{"formula": "tetragonal Nb2MoZn", "sg": "P4/mmm, #123", "case": "(110) surface, 6.9 Å thick film", "xc": "HSE06", "calculated band gap [eV]": 0.0}
{"formula": "monoclinic germanium dioxide", "sg": "C2/m, #12", "case": "(001) surface, 6.0 Å thick film", "xc": "AM05", "electron affinity [eV]": 5.4}
{"formula": "tetragonal IrCo2Al", "sg": "P4/mmm, #123", "case": "(110) surface, 5.5 Å thick film", "xc": "r2SCAN", "remark": "doubtful", "density of states within about 0.2 eV of the Fermi level [states/eV per atom]": 0.573, "spin polarisation near the Fermi level [%]": -23.84}
{"formula": "cubic TiMnFeCo", "sg": "F-43m, #216", "case": "(110) surface, 6.1 Å thick film", "xc": "PBEsol", "remark": "doubtful", "net moment [μB per atom]": 0.7}
{"formula": "ramsdellite titanium dioxide", "case": "substitutional Gd on the Ti site (Gd_Ti), on 1 of 8 sublattice sites", "xc": "PBEsol", "substitution energy [eV]": 2.3}
{"formula": "monoclinic Ta3NbPt4Si4", "sg": "Pm, #6", "xc": "r2SCAN", "density [g/cm³]": 13.98, "mean distance to the nearest neighbour [Å]": 2.475, "lattice constant a [Å]": 6.446, "lattice constant b [Å]": 3.809, "lattice constant c [Å]": 7.395, "β of the conventional cell [°]": 90.01}
{"formula": "trigonal TiSn4S10", "sg": "P-3m1, #164", "case": "substitutional In on the Sn site (In_Sn) (site 2 of 2), on 1 of 16 sublattice sites", "xc": "r2SCAN+D3(BJ)", "largest spin moment on one atom [μB]": 0.131}
{"formula": "orthorhombic MgPb3S2Se2", "sg": "Pmm2, #25", "xc": "HSE06", "calculated widest gap near the Fermi level [eV]": 0.657, "calculated gap between filled and empty levels [eV]": 0.657}
{"formula": "tetragonal LaTiSb2", "sg": "P4/nmm, #129", "case": "neutral La vacancy defect (Vac_La), 32-site supercell, all Δμ = 0 relative to the elemental phases", "xc": "PBEsol", "remark": "doubtful", "defect formation energy [eV]": 3.9}
{"formula": "Ni3Al", "sg": "Pmmn", "xc": "r2SCAN+rVV10", "volume [Å³ per atom]": 11}
{"formula": "tetragonal AuAgIn", "sg": "I4mm, #107", "case": "(110) surface, 11.2 Å thick film", "xc": "r2SCAN", "density of states within about 0.2 eV of the Fermi level [states/eV per atom]": 0.233}
{"formula": "rhombohedral Nb2Zn3Ga", "sg": "R-3m, #166", "case": "neutral Zn vacancy defect (Vac_Zn), supercell size: 24 atoms", "xc": "r2SCAN+SOC", "density of states within about 0.4 eV of the Fermi level [states/eV per atom]": 0.489}
{"formula": "Hf3ZrTiSe10", "sg": "Cm", "case": "sheet, 1 layer", "xc": "LDA", "remark": "doubtful: the gap is so narrow that the bands may be crossed or inverted", "calculated smallest direct gap [eV]": 0.129}
{"formula": "NbMoS2Se2", "sg": "Pm", "case": "As substituting for Se (site 4 of 4), 1 in 8", "xc": "r2SCAN", "density of states within about 0.4 eV of the Fermi level [states/eV per atom]": 0.376}
{"formula": "hexagonal YH3O3", "case": "(0001) surface, 8.7 Å thick film", "xc": "r2SCAN", "electron affinity [eV]": 1.1}
{"formula": "Mg6MnO8", "sg": "Fm-3m", "case": "neutral O interstitial, 30-atom cell", "xc": "PBEsol", "net spin moment of the cell [μB]": 6, "largest spin moment on one atom [μB]": 2.513}
{"formula": "tetragonal Zr4GaSi", "sg": "P4/mcc, #124", "xc": "r2SCAN+SOC", "remark": "doubtful: it includes the strain energy of another functional's geometry", "energy of formation [eV per atom]": -0.7}
{"formula": "Ni3Ge", "case": "(100)-oriented slab, thickness of about 9 Å, with substitution of the outermost Ni by Pd", "xc": "HSE06", "work function [eV]": 4.8}
{"formula": "Ga4Al2AsSb5", "sg": "C2", "xc": "PET-OMAD-S (machine-learned potential)", "shear modulus (Hill average) [GPa]": 28.44, "Young's modulus (Hill average) [GPa]": 71.89, "Poisson's ratio (Hill average)": 0.264, "Vickers hardness (empirical estimate) [GPa]": 4.295, "longitudinal speed of sound in a polycrystal [km/s]": 4.173, "transverse speed of sound in a polycrystal [km/s]": 2.364}
{"formula": "orthorhombic Zn4SSe2Te", "sg": "Amm2, #38", "case": "substitutional Al on the Zn site (Al_Zn) (next to 2 Se and 2 Te), on 1 of 16 sublattice sites", "xc": "PET-MAD-S 1.6 (machine-learned potential)", "substitution energy [eV]": 0.0}
{"formula": "monoclinic Mg3Rh2Zn4", "sg": "C2/m, #12", "case": "(100) surface, 12.5 Å thick film", "xc": "HSE12s", "remark": "doubtful: it includes the strain energy of another functional's geometry", "surface energy [J/m²]": 1.4}
{"formula": "rhombohedral CdIn4P4S", "sg": "R3m, #160", "case": "substitutional Al on the In site (Al_In) (site 4 of 4), on 1 of 16 sublattice sites", "xc": "r2SCAN+D3(BJ)-ATM", "calculated widest gap near the Fermi level [eV]": 1.073, "calculated gap between filled and empty levels [eV]": 1.073}
{"formula": "stannite Cu2CdSiTe4", "sg": "I-42m, #121", "case": "substitutional Sc on the Cd site (Sc_Cd), on 1 of 4 sublattice sites", "xc": "MS0", "remark": "doubtful: it includes the strain energy of another functional's geometry", "substitution energy [eV]": -0.7}
{"formula": "orthorhombic Sr3Mg3In8", "sg": "Immm, #71", "xc": "mBEEF", "density of states within about 0.4 eV of the Fermi level [states/eV per atom]": 0.343}
{"formula": "orthorhombic Ca2Pt2Sn", "sg": "Immm, #71", "case": "(100) surface, 4.4 Å thick film", "xc": "N12", "remark": "doubtful: it includes the strain energy of another functional's geometry", "surface energy [J/m²]": 1.0}
{"formula": "Ga2PAs", "sg": "P21/m", "case": "(010) surface, 13.7 Å film", "xc": "MS-B86bl", "ionization potential [eV]": 4.9}
{"formula": "monoclinic VNi5", "sg": "C2/m, #12", "case": "(110) surface, 6.3 Å thick film", "xc": "HISS", "remark": "doubtful: it includes the strain energy of another functional's geometry", "surface energy [J/m²]": 2.7}
{"formula": "Y2ScRh3", "sg": "P4/mmm", "case": "(110) surface, 9.3 Å film", "xc": "r2SCAN", "mean distance to the nearest neighbour [Å]": 2.767, "distance between the film's outermost nuclei [Å]": 7.469, "shortest distance between two atoms [Å]": 2.663}
{"formula": "monoclinic Cs2SrPb2Se4", "sg": "C2/m, #12", "case": "(010) surface, 8.6 Å thick film", "xc": "r2SCAN", "ionization potential [eV]": 4.4}
{"formula": "ZrPt4Hg3Au", "sg": "Fmm2", "xc": "PBEsol", "volume [Å³ per atom]": 17}
{"formula": "orthorhombic V3AsN", "sg": "Cmcm, #63", "xc": "vdW-DF3-opt1", "density of states within about 0.2 eV of the Fermi level [states/eV per atom]": 0.904}
{"formula": "tetragonal BaAg4As2", "sg": "P4_2/mnm, #136", "case": "(001) surface, 4.3 Å thick film", "xc": "HSE06", "ionization potential [eV]": 3.2}